Simulation summary

formula, symmetry, case, method, remark, result
NiCu2, P-3m1, "(10-11) surface, 10.2 Å film", r2SCAN+rVV10, -, γ_surf 2.1 J/m2
SnSi5C3Ge3, "Pmm2, No. 25", "substitutional As impurity at the C site (site 1 of 3), 1 in every 12 substituted", MS-PBEl, doubtful: it includes the strain energy of another functional's geometry, substitutional energy -0.5 eV
LaNi6Cu6, "C2/m, No. 12", -, DFT-r2SCAN, -, "near-Fermi-level density of states (DOS, window half-width ≈ 0.4 eV) 0.787 states/eV per atom"
SrRuAlO6, "P312, No. 149", -, DFT-PBEsol, without LO-TO splitting, highest phonon wavenumber at q = 0 (without LO–TO splitting) 731 1/cm
Hf6N5, "C2/m, No. 12", -, PET-MAD-S 1.6 (machine-learned potential), -, bulk elastic modulus 220 GPa
VTaO4, I-4m2, "Cd substituting for V, 1 in 5", DFT-HSE06, -, substitutional energy 4.8 eV
Zr2TiNbN4, "P4mm, No. 99", "(110) surface plane, 11.1 Å slab", rev-vdW-DF2, doubtful: it includes the strain energy of another functional's geometry, γ_surf 1.6 J/m2
Co3Al4, "R-3m, No. 166", "(0001) surface plane, 12.8 Å slab", HSE03, -, "near-Fermi-level density of states (DOS, window half-width ≈ 0.2 eV) 0.560 states/eV per atom"